Ti2FeRh5B2 (P4/mbm); HSE12; average DOS within approximately ±0.4 eV of the Fermi level 0.207 states/eV per atom; spin polarization P close to the Fermi level -30.99 %; largest atomic spin magnetic moment 3.538 μ_B
CsCd4P3 (P4/mmm); DFT-PBEsol; computed width of the largest electronic gap close to EF 0.435 eV; computed highest occupied to lowest unoccupied eigenvalue gap 0.435 eV
Ta4ZnGaC2 (P-6m2), Cd substituting for Ga (Cd_Ga), 1 in 4; TM; average DOS within approximately ±0.4 eV of the Fermi level 0.350 states/eV per atom
In3Se4 (C2/m); r2SCAN-L; average DOS within approximately ±0.2 eV of the Fermi level 0.189 states/eV per atom
Mg9Zr3Zn2Cu22 (P31m), far pair; vdW-DF-cx; average DOS within approximately ±0.4 eV of the Fermi level 0.406 states/eV per atom
TaNb4Si3 (I4/mcm), (100) surface, 10.0 Å film; DFT-HSE06; work function φ 4.3 eV
Zn3Ga2Ge3N8 (P-4), As substituting for N (next to 1 Ga, 2 Ge and 1 Zn), 1 in 16; SevenNet-0 (machine-learned potential); substitution energy 3.4 eV
Pt4In (Imma), (001) surface, 6.9 Å film; DFT-r2SCAN; surface energy σ 1.7 J m⁻²
La3Sc2Ge3 (P6_3/mcm), Hf substituting for Sc (Hf_Sc), 1 in 8; DFT-HSE06 (remark: doubtful: it includes the strain energy of another functional's geometry); substitution energy 0.8 eV
NbW4CrN6 (P-6m2), neutral Cr antisite on the W site (Cr_W) (site 2 of 2), 48-atom cell, from the pure elements; DFT-r2SCAN (remark: not the ground state; doubtful: it includes the strain energy of another functional's geometry); formation enthalpy -1.3 eV
CrAg3Se4 (P-43m), Cd substituting for Ag, 8.33% Cd; DFT-r2SCAN; unit-cell edge length a 6.229 Å; mean distance between the dopant and its 4 nearest neighbours 2.637 Å; change in average atomic volume 1.028 %
TiMo3Se3Te5 (P1), S substituting for Se (S_Se) (next to 1 Mo and 2 Ti), 1 in 6; r2SCAN+rVV10; substitution energy -0.5 eV
PtNi6Zn2 (C2/m), (100) surface, 15.1 Å film; HISS; computed energy band gap 0.0 eV
Ta2GaC MAX phase, Sn substituting for Ga (Sn_Ga), 1 in 8; DFT (LDA) (remark: doubtful: it includes the strain energy of another functional's geometry); substitution energy 0.6 eV
MgZn3Cd2S4Se2 (P1); DFT-r2SCAN; ΔEf -1.0 eV/atom
Ga2PAs (P2_1/m), (010) surface, 9.8 Å film; DFT-r2SCAN; VBM depth below vacuum 5.2 eV